Computed values

Calculations on Tl8TeS3Se4 in #156 (in the In8TeS3Se4 lattice) with LDA yield a density of electronic states g(E) within roughly 0.4 eV on either side of the Fermi level of 0.115 states/eV per atom.